Computed values

transition-state theory on rev-vdW-DF2//r²SCAN+rVV10 predicts that the reaction O-Cu(acac)* + H2 → O-CuH* + Hacac (co-reactant's ligand exchange; following O-H* + Cu(acac)2 → O-Cu(acac)* + Hacac; the grafted Cu is bonded to one O of the surface) on α-cristobalite SiO$_2$(101) with single silanols (one OH per surface Si) at 4.9 per nm² (1.63 nm² cell) (remark: r2SCAN+rVV10 missed its lab check on barriers; the products lie above the transition state) has a log10 of the rate of crossing the barrier in s⁻¹ (from the gas at 1 Torr, per free site, 100 °C) of -12.2, a log10 of the rate of crossing the barrier in s⁻¹ (from the gas at 1 Torr, per free site, 200 °C) of -9.0, a log10 of the rate of crossing the barrier in s⁻¹ (from the gas at 1 Torr, per free site, 300 °C) of -6.8 and a log10 of the rate of crossing the barrier in s⁻¹ (from the gas at 1 Torr, per free site, 400 °C) of -5.3.

transition-state theory on HSE06-D3(BJ)//r²SCAN+rVV10 gives the etch step (*Ge)(*GeH)2Ge• + CCl4(g) → (*Ge)(*GeH)2GeCl + CCl3(g) (the dangling bond taking Cl from CCl4) on H-covered Ge(110) with one adatom bound to each topmost Ge (1.36 nm² cell) (remark: this method missed its lab check on barriers; semilocal DFT tends to lower or remove radicals' barriers) a log10 of the rate of crossing the barrier in s⁻¹ (from the gas at 1 Torr, per free site, 600 °C) of 3.8, a log10 of the rate constant of crossing the barrier in s⁻¹ (from the adsorbed state, 25 °C) of 11.6, a log10 of the rate constant of crossing the barrier in s⁻¹ (from the adsorbed state, 250 °C) of 11.9 and a log10 of the rate constant of crossing the barrier in s⁻¹ (from the adsorbed state, 600 °C) of 12.1.